Simulation summary

- HoS (holmium monosulfide) (Fm$\bar{3}$m): r²SCAN E$_f$ -2.3 eV/atom
- cubic zinc sulfide, Ag$_{Zn}$-Na$_{Zn}$ complex: HSE (remark: the host may rearrange around Ag_Zn–Na_Zn(+1)) E$_b$ for (Ag$_{Zn}$-Na$_{Zn}$)$^{+}$ formed from Ag$_{Zn}^{+}$ + Na$_{Zn}^{-}$ + h⁺ (> 0 is attractive) 1.01 eV
- ErLiO$_2$ (I4$_1$/amd), (103) surface, outermost layer Li, subsurface O and O: r²SCAN surface energy γ 1.1 J m⁻²
- Bi2MgO4 (C2/m), Al on Mg's site, in the growth that favours it most: r2SCAN with HSE06 band edges (remark: further charges may be stable) midgap formation energy 0.11 eV
- MoS$_4$W (Amm2), self-trapped hole: r2SCAN+rVV10 (remark: no self-trapped carrier was found) energy gain upon self-trapping 0.00 eV
- BeGeNa$_2$O$_4$ (P2$_1$/c), (102) surface, outermost layer NaO, subsurface Na, from the bulk band edges: r²SCAN ionisation energy 6.0 eV
- CdGeN$_2$ (cadmium germanium nitride) (I$\bar{4}$2d), point defect Vac$_{N}$, in equilibrium with the phases into which the crystal would decompose: r2SCAN with HSE06 band edges formation energy (charge +3, Fermi level at VBM) -0.66 eV, formation energy (charge +2, Fermi level at VBM) -0.16 eV, formation energy (charge +1, Fermi level at VBM) 0.35 eV, formation energy (charge 0, Fermi level at VBM) 2.35 eV
- Ga$_6$O$_{14}$Sr$_5$ (P2$_1$/c), (010) surface, outermost layer a half layer of Sr$_2$Ga$_2$O$_4$, subsurface O, from the bulk band edges: r²SCAN ionisation energy 5.9 eV
- Ba$_3$Mo$_2$O$_{18}$P$_4$ (P$\bar{1}$), (01$\bar{1}$) surface, outermost layer O (out of BaO$_2$P), subsurface O, BaOP (out of BaO$_2$P) and 2 O: r2SCAN+U surface energy γ 0.6 J m⁻²
- double perovskite strontium aluminum niobate, point defect Ti$_{Nb}$: r2SCAN with HSE06 band edges (0/-) thermodynamic transition level above the valence band edge 0.77 eV, (0/-) thermodynamic transition level below the conduction band edge 3.74 eV
- HfZrO$_4$ (HZO) (Pc), Mg$_{Hf}$-Mg$_{Hf}$ complex, an ordered alloy: HSE (remark: Mg_Hf–Mg_Hf(-4) can rearrange into a lower defect; Mg_Hf–Mg_Hf(-4) may not be converged) net magnetic moment of the defect with charge -4 0 μB
- C12H12BN8Tl (P-1), (100) surface, ending in Tl over H: r2SCAN+rVV10 surface energy γ 0.3 J m⁻²
- alpha-yttrium fluorosulfide (P4/nmm), point defect Vac$_{F}$: r2SCAN with HSE06 band edges (+/0) thermodynamic transition level above the valence band edge 2.26 eV, (+/0) thermodynamic transition level below the conduction band edge 0.02 eV
- CuGe$_2$LaMn (I$\bar{4}$m2), (001) surface, outermost layer a half layer of La, subsurface Ge: r²SCAN sphere-integrated magnetic moment of the topmost manganese atoms 3.73 μB
- zinc-blende boron nitride, Ar interstitial migration, net charge 0: RPA+ on r2SCAN's orbitals (remark: this method missed its lab check) barrier to long-range migration in 3D 1.23 eV
- AlF$_3$ (aluminum fluoride) (Cmcm): r2SCAN with HSE06 band edges (remark: only lower bounds) p-type Fermi-level pinning energy relative to the valence band maximum -0.02 eV
- Mg$_2$O$_3$Zn (P$\bar{3}$m1), point defect Vac$_{Mg}$: r2SCAN with HSE06 band edges unpaired-electron count n$_{unp}$ at a net charge of -1 1, unpaired-electron count n$_{unp}$ at a net charge of -2 0.00
- HgCdTe2 (P-4m2), Hg on Cd's site, in the growth that favours it most: r2SCAN+rVV10 with HSE06 band edges midgap formation energy -0.01 eV
- Ba$_2$Hf$_3$O$_8$ (C2/m), point defect O$_{i}$, in the growth that favours it most: r2SCAN with HSE06 band edges (remark: further charges may be stable) midgap formation energy 1.26 eV
- BClO$_7$Tm$_4$ (P2$_1$/c), point defect Be$_{B}$: r2SCAN with HSE06 band edges ZPL (e⁻ capture at q = 0) 5.38 eV, reorganisation energy λ for electron capture by a centre of charge 0 1.31 eV, average phonon energy ⟨ħω⟩ for electron trapping at a defect of charge 0 61 meV, Huang–Rhys factor (lower bound) for electron capture in the 0 charge state 21.6, classical barrier for nonradiative electron capture in the 0 charge state 3.17 eV, E$_{em}$ (radiative e⁻ capture, initial charge 0) 4.08 eV
- BaF$_6$MnZn (P312), (11$\bar{2}$0) surface, outermost layer F, subsurface F and F, from the bulk band edges: HSE ionisation energy 6.6 eV
- LaMn$_7$O$_{12}$ (Im$\bar{3}$), (100) surface, outermost layer a half layer of O, subsurface 2 O and 4 Mn: r²SCAN work function 4.8 eV
- Cd3Se2S (Cc), Cd vacancy, site 4a at 0.02 0.42 0.01: r2SCAN+rVV10 with HSE06 band edges (-/2-) thermodynamic transition level above the valence band edge 1.04 eV, (-/2-) thermodynamic transition level below the conduction band edge 0.65 eV
- TeO$_3$ (tellurium trioxide) (Pnna), (001) surface, outermost layer a half layer of O, subsurface Te, from the bulk band edges: r²SCAN electron affinity (EA) 7.9 eV
- Cr$_3$F$_8$In$_2$ (P$\bar{1}$), (01$\bar{1}$) surface, outermost layer In (out of InF), subsurface F, F, Cr, InF, F, Cr, F, F (out of InF) and Cr, from the bulk band edges: r2SCAN+U+rVV10 ionisation energy 4.5 eV
- Bi$_4$MnS$_7$ (C2/m): r²SCAN nearest-neighbour bond length d(Mn–S) 2.47 angstrom, nearest-neighbour bond length d(Bi–S) 2.62 angstrom
- C$_4$Y$_3$ (P4/mnc), (100) surface, outermost layer Y (out of Y3C3), subsurface Y2C (out of Y3C3), YC2 (out of Y3C3), 2 C, Y2C3 (out of Y3C3) and C4Y3: r²SCAN surface energy γ 1.4 J m⁻²
- Nb2S9 (P-1), Br on S's site, site 2i at 0.4 0.09 0.21: r2SCAN+rVV10 with HSE06 band edges unpaired-electron count n$_{unp}$ at a net charge of 0 1, unpaired-electron count n$_{unp}$ at a net charge of -1 0.00
- fluorite calcium fluoride, Vac$_{Ca}$-Vac$_{F}$ complex: r²SCAN lowest calculated energy vs. the NN pair (charge -1, separation 4.51 Å) 0.32 eV
- BaPd2Si2 (Cmcm), (111) surface, ending in Si over Pd: r²SCAN mean of the two principal surface stresses (tension positive) 0.2 N/m
- B$_2$Mn$_5$Si (I4/mcm), dilute Nb solute: r²SCAN (remark: it replaces Mn; with a chemical potential of -0.09 eV for the replaced atom) impurity solution energy relative to its pure element -0.17 eV
- MnP$_2$S$_6$ (R3), (0001) surface, outermost layer 3 S, subsurface P, from the bulk band edges: r2SCAN+rVV10 ionisation energy 6.4 eV